According to r2SCAN+rVV10, monoclinic Sc₂ZrTi₃Mn₂P₄ (#8) (remark: doubtful: it includes the strain energy of another functional's geometry) has a formation energy of -1.08 eV per atom.
At the r2SCAN+rVV10 level, Sc2Zr2Ti3MnP4 (Cmm2) (remark: doubtful: it includes the strain energy of another functional's geometry) shows a formation energy of -1.14 eV per atom.
According to PET-OMAD-S (machine-learned potential), Pt5Cu2Ga (Pbam) has a formation energy of -0.29 eV per atom.
At the HSE06 hybrid DFT level, YScTe (P4/nmm) (remark: doubtful: it includes the strain energy of another functional's geometry) shows a formation energy of -1.01 eV per atom.